First-principles data

We ran r2SCAN on RbNb4HO5 [P4/mmm] and found that its formation enthalpy is -2.12 eV/atom.

When As1 Sc4 Te3 [Cmmm, no. 65] is calculated with r²SCAN+rVV10, the formation enthalpy is -1.42 eV/atom.

We ran r²SCAN+U on NiGeTeO6 [P42nm] and found that its theoretical band-gap energy is 1.73 eV.

When a (2 0 1)-oriented surface of Hf-Mn-Pd compound HfMn₃Pd₁₂ [P4/mmm, no. 123] is calculated with r2SCAN, the surface formation energy is 1.82 J/m^2.

We ran r2SCAN on Ca3Mg2Zn9 [Immm] and found that its shear modulus of elasticity is 34 GPa and its E-modulus is 84 GPa.

We ran r2SCAN on O6 Ra1 Sb2 [Cmcm, no. 63] and found that its shear modulus of elasticity is 80 GPa and its E-modulus is 200 GPa.

We ran r²SCAN+U with independent particles and r²SCAN+U's gap, where absorption reaches 1 per μm on As2 Cu3 O8 [P1̄, no. 2] (remark: by direct transitions alone, 0.23 eV above the indirect gap) and found that its absorption onset (α = 1 μm⁻¹) is 2.41 eV.

When the magnesium nickel fluoride MgNiF₆ [R3̄, no. 148] is calculated with r²SCAN+U, the ρ is 3.73 g/cm³ and the signed distance to the hull of all other phases (positive above) is -45 meV atom⁻¹.

When CuMgInTe3 [Cm] is calculated with r2SCAN, the formation enthalpy is -0.57 eV/atom.

We ran r²SCAN with independent particles and HSE06's gap, at long wavelengths on ABW-type CsFeSiO₄ (gap: HSE06, wavelength: 589, thickness: 500) and found that its index of refraction n(λ → ∞) at the independent-particle level is 1.68 and its Δn(ω→0) in the IPA is 0.011.

We ran G0W0 from r²SCAN, with spin-orbit coupling where it matters, averaged at 300 K, over all directions on As3 In5 Se3 [Cm, no. 8] (start: r²SCAN, carriers: holes) and found that its average hole effective mass (G0W0) is 0.379 m0.

We ran r2SCAN on a (0 2 1)-oriented surface of Li-Ga compound Li₂Ga₇ [Cm, no. 8] (remark: may be polar) and found that its surface formation energy is 0.88 J/m^2.